1. the reaction RuOF4* + SiH3* → RuOF3* + SiH3F* on Ru(0001): r2SCAN+rVV10//rev-vdW-DF2 (remark: the same calculation in rev-vdW-DF2 missed its lab check; only an estimate, as no saddle converged; a reactant or product has no intact minimum) activation barrier from the separately adsorbed reactants 0.68 eV
2. reaction Mo((CH3)3CN)2* + O* → Mo(CH3C(CH2)(CH3)N)((CH3)3CN)* + OH* on Mo(111): optB88-vdW//rev-vdW-DF2 (remark: the same calculation in rev-vdW-DF2 missed its lab check) activation barrier from the separately adsorbed reactants 1.00 eV